Calculated properties

According to band alignment (HSE06, as a correction to r²SCAN), a (010)-oriented yttrium orthoaluminate surface [Pbcm] (against: GaAs) (remark: about 0.7 eV more on a face of like energy) has a ΔEc relative to GaAs (HSE06) of 3.09 eV.
At the band alignment (HSE06, as a correction to r²SCAN) level, the (010) surface of Ca2DyNbO6 [Pc] (against: GaAs) (remark: 4f levels left out) shows a ΔEc relative to GaAs (HSE06) of 2.20 eV, a HSE06 VBO for holes coming from GaAs of 1.85 eV and a HSE06 limiting barrier height from GaAs at the most stable surface of 1.85 eV.
At the band alignment (HSE06, as a correction to r²SCAN) level, a (112)-oriented yttrium oxytungstate surface [P212121] (remark: from the mean of two faces 0.5 eV apart; about 0.4 eV more on a face of like energy) shows a ΔEc relative to GaAs (HSE06) of 0.96 eV and a HSE06 limiting barrier height from GaAs at the most stable surface of 0.96 eV.
According to band alignment (HSE06, as a correction to r²SCAN), a (201)-oriented LaHfTaO6 surface [P212121] (against: GaAs) has a ΔEc relative to GaAs (HSE06) of 2.46 eV, a HSE06 VBO for holes coming from GaAs of 1.85 eV and a HSE06 limiting barrier height from GaAs at the most stable surface of 1.85 eV.